DFT results

triclinic SnSi5C2Ge4 (#1) / DFT-PBEsol / density of states N(E) averaged over approximately EF ± 0.4 eV: 0.224 states/eV per atom
trigonal GaAgP2Se6 (#163), 2D slab, 1 layer thick / optPBE-vdW / cleaving energy: 0.29 J m⁻²
hP12-WB2 (#194), Bi_W defect, doped with 25% bismuth / WC / density of states N(E) averaged over approximately EF ± 0.4 eV: 0.239 states/eV per atom
tetragonal BiLa14Mg (#123), Mg_La^0 defect (site 5 of 5), 32-atom cell, μi = μi(pure element) / DFT-r2SCAN (remark: doubtful: the cells may differ in a second way, such as a distortion that only some of them made, so their differences needn't come from the stated change) / formation energy: -0.04 eV
Mn4ZnGaC2 (P-6m2), (11-20) surface, 7.1 Å film / DFT-PBEsol / E_vac − EF: 4.28 eV
orthorhombic Cu2La2O5 (#55), (010)-oriented surface, d_slab = 5.2 Å / DFT-PBEsol / γ_surf: 0.66 J m⁻²
cubic CeMg (#221), (110)-oriented surface, d_slab = 8.0 Å / DFT-PBEsol (remark: doubtful) / density of states N(E) averaged over approximately EF ± 0.2 eV: 4.835 states/eV per atom / DOS spin polarization near EF: 77.25 %
hexagonal Ti5Ge3 (#193), Fe_Ti defect (8-fold site), 1-in-20 replacement / TM / density of states N(E) averaged over approximately EF ± 0.4 eV: 0.742 states/eV per atom / DOS spin polarization near EF: 0.72 % / maximum atom-resolved spin moment: 2.121 Bohr magnetons
tetragonal AgRhCa2N (#123), Cd_Ca defect, 1-in-12 replacement / DFT-r2SCAN / unit-cell parameter a: 5.007 Å / cell parameter along the c axis: 3.785 Å / ⟨dNN⟩ (dopant site, 2-fold coordination): 2.571 Å / atomic volume change ΔΩ/Ω0: -0.849 %
orthorhombic NbYN2 (#62) / DFT-PBEsol / incompressibility: 230 GPa
orthorhombic AuAgCs2Cl4F2 (#69) / r2SCAN+D3(BJ) / hole effective mass (harmonic mean over directions): 0.787 m₀
tetragonal GaCo4Sc5 (#123), (101)-oriented surface, d_slab = 9.2 Å / DFT-HSE06 / magnetic moment: 0.22 Bohr magnetons per atom
MgYAuAg (F-43m) / DFT-r2SCAN / stiffness matrix element C44: 18.26 GPa / ν_VRH: 0.395 / polycrystalline P-wave velocity: 3.572 km s⁻¹ / polycrystalline shear wave velocity: 1.491 km s⁻¹ / elastic-constant Debye temperature TD: 182.8 K
monoclinic Sn7Au2Ni4 (#12) / MACE-MPA-0 (machine-learned potential) / lowest zone-centre optic mode frequency (negative when imaginary): 46.39 1/cm
orthorhombic Co3IrSi2 (#26), O_i^0 defect, simulation box of 24 atoms / DFT-HSE06 / density of states N(E) averaged over approximately EF ± 0.4 eV: 0.231 states/eV per atom / DOS spin polarization near EF: 10.53 % / net μ_spin per cell: 14.32 Bohr magnetons / maximum atom-resolved spin moment: 1.857 Bohr magnetons
rhombohedral AlIn3As2Sb2 (#160) / DFT-r2SCAN / heat of formation: -0.28 eV atom⁻¹